Task: estimate the r²SCAN+rVV10 result for a surface O atom (bonded to 5 Al; 2.2 Å below the adsorbate-free surface's top heavy atom) beside reacted ZnEt2 (split into C2H5Zn (on O) and C2H5 (on Al)) on clean (0001)-oriented α-Al2O3 surface (coverage 0.73 per nm²) (remark: other products may be lower).
Answer: min. O-Al bond distance 1.88 Å and longest O-Al bond distance 2.15 Å